Computed values

GFN1-xTB (tight binding) run on trigonal Ga5AlAs5Sb (P3m1, trigonal) finished: G_VRH = 20.12 GPa, Young's modulus (Voigt–Reuss–Hill average) = 54.07 GPa, elastic stiffness constant C11 = 81.93 GPa, elastic stiffness constant C12 = 56.37 GPa, elastic stiffness constant C13 = 30.37 GPa, elastic stiffness constant C33 = 120.5 GPa